r2SCAN meta-GGA run on monoclinic Ga8Al3 [C2/m] finished: reflectivity at 450 nm = 95 %, reflectivity at 550 nm = 94 %, reflectivity at 633 nm = 94 %, reflectivity at 650 nm = 94 %